Simulation summary

interstitial H near the interfaces of the HfO<sub>2</sub>/SiO<sub>2</sub> stack on Si(001), d = 4.8 Å into a-HfO<sub>2</sub> from the first SiO<sub>2</sub>/HfO<sub>2</sub> interface (interface 2), 1×O in the +1 state, 3×Hf in the -1 state | r²SCAN (remark: one site in one model; one charge is only metastable; the H stays a proton, with its electrons on the stack's own atoms; the same calculation in HSE06 missed its lab check) | energy of the +1/0 charge transition level above the valence-band maximum of silicon 1.21 eV | energy of the 0/-1 charge transition level above the valence-band maximum of silicon -1.40 eV
hexagonal La2O3 (P-3m1), Ge on La's site next to N on O's site, in its lowest form at each charge | DD-r2SCAN (remark: the supercell may bias an open shell's anisotropy; not checked against measurements) | dE_f/dε_∥ ((001) biaxial strain, tension positive, charge state +3, E<sub>F</sub> = E<sub>VBM</sub>) 117 meV/% | strain sensitivity of the defect formation energy under [100] uniaxial tensile stress, signed minimum over orientations (q = +3, Fermi level at VBM) -60 meV/% | max. dE_f/dε over orientations (uniaxial stress ∥ [100], tensile ε > 0, q = +3, E<sub>F</sub> = E<sub>VBM</sub>) 84 meV/%
amorphous indium-gallium oxide (1:1 In:Ga), O atom (bonded to 1 In and 2 Ga; 2.94 Å from the defect) at an O vacancy holding one H (charge -1; as H on metal; the missing O was bonded to 1 In and 2 Ga; nearest metals Ga at 1.7 Å, In at 2.0 Å, Ga at 3.0 Å, Ga at 3.5 Å and Ga at 3.5 Å) | HSE06 on r2SCAN geometries (remark: such values missed their lab check; a learned potential made the glass; it may ionize in a larger cell; metals trap two of the electrons, and in HSE06 such forms are almost never as stable as charge +1; includes a lasting rearrangement of the glass) | ¹⁷O quadrupole coupling C_Q (eQV_zz/h) -2.33 MHz
Al(CH3CH(CH2)CH3)Cp adsorbed on Al-terminated NiAl(100) | RPBE//rev-vdW-DF2 (remark: the same calculation in rev-vdW-DF2 missed its lab check; an adsorbate's ring lies on the surface, and has nearly left its metal; some starts fell apart, so it may be short-lived) | formation energy relative to Al(s), CH<sub>4</sub>(g) and H<sub>2</sub>(g) 8.70 eV
the product complex of the gas-phase ligand exchange WO2Cl2 + Ga(CH3)3 → WO2(CH3)Cl + Ga(CH3)2Cl, singlet | ωB97M-V//ωB97X-D3(BJ) (remark: not checked against measurements) | ΔH(298 K) relative to separated reactants -120.1 kJ mol⁻¹
argutite (germanium oxide), Fe-for-Ge substitution (Fe<sub>Ge</sub>), charge +1, spin 3/2, about D2h symmetry, nucleus: Fe with 6 O at 1.84 to 1.88 Å, part of the defect and with the most spin | DD-PBE0 on HSE06 geometries | ∫(ρ↑ − ρ↓) dV over the atom's Voronoi cell 2.863 electrons
cobalt disilicide (CoSi<sub>2</sub>) (#225), (111) cleavage through a layer of substitutional N on Si sites, C1 fluorite type, N density 2.05 nm⁻² (1/4 planar primitive cells), cell kept neutral, split between atomic planes 1.53 Å apart, Si as the outermost layer on each side | r²SCAN (remark: not checked against measurements; r2SCAN probably overstates the clean faces' magnetism) | change in relaxed ideal work of fracture per N atom (energy at the new surface minus that in the bulk, negative if embrittling) -1.89 eV | relative change in relaxed work of separation with respect to the pure crystal -18.4 % | Griffith work of fracture after relaxation (both fracture surfaces together) 2.74 J m-2
niobium phosphide (NbP) (#109), freestanding 1.09 nm thick membrane with (112) surface orientation, made, [11-1] transport at 300 K, asymmetrically terminated film of 10 atomic planes, Nb-terminated top side decorated with ordered N adatoms at an areal density of 3.4 nm⁻² | r²SCAN (remark: not checked against measurements; magnetic here, unlike the bulk, perhaps spuriously; functionals differ widely on its moments) | ballistic-limit G/W 2.30 G₀/nm | Sharvin conductance per unit area 0.163 ×10¹⁵ S/m² | conductance per unit cross section relative to bulk in the ballistic limit 4.61 | conductivity relative to bulk at the same constant relaxation time 2.63 | relative contribution of the majority spin channel to the total ballistic conductance 54 % | ballistic conductance normalized to the clean-film value in the same crystallographic direction 0.771
4H-silicon carbide (#186), complex of a Be-for-Si substitution and an interstitial H atom (Be<sub>Si</sub>–H<sub>i</sub>), 4H polytype, charge 0, spin 1/2, on the quasi-cubic site of Si, about C1 symmetry, nucleus: Si with 4 C at 1.86 to 1.90 Å, 1.86 Å from the atom with the most spin | HSE06 (remark: the isotropic part lacks core polarization) | isotropic hyperfine constant a(²⁹Si) 19.9 MHz | b(²⁹Si) (A∥ = a + 2b) 0.32 MHz
neutral aqueous hydrolysis of SiH(SiH<sub>3</sub>)F-H (a molecular model of silicon) at the Si–H bond, 3 additional explicit water molecules, pure water, associative mechanism | DLPNO-CCSD(T)/CBS//B3LYP-D4 plus ωB97M-V/SMD solvation (remark: this method missed its lab check) | effective activation Gibbs energy at 25 °C (maximum rise above the lowest preceding minimum, reactants included) 84.2 kJ mol⁻¹ | log10 of the per-bond transition state theory rate in s⁻¹ at 25 °C in pure H2O -2.0
hexagonal 2H-WS<sub>2</sub> (P63/mmc) with S sites 2.08% occupied by Cl (7.7×10²⁰ dopants/cm³), layered bulk, q = 0 dopants in a periodic supercell, cell fixed at the host r2SCAN+rVV10 lattice, dopant site 3m, spin-orbit coupling not included | LAK on r2SCAN+rVV10 geometries (remark: the same calculation in HSE06 missed its lab check; another form is close in energy, and other methods may prefer it; its carriers are neither clearly free nor bound) | calculated E<sub>g</sub>(doped) − E<sub>g</sub>(undoped), taken between host-like band edges -0.042 eV
an α-In2Se3-type monolayer of Al2SSe2 (S-Al-Se-Al-Se from the bottom), the polar form is the one with its fourfold metal below, in the reversed form with its fourfold metal above, on the polar form's lattice | PBEsol (remark: not checked against measurements) | VBM energy with the top-side vacuum level set to zero -4.787 eV | CBM energy referenced to the top-surface vacuum level -3.051 eV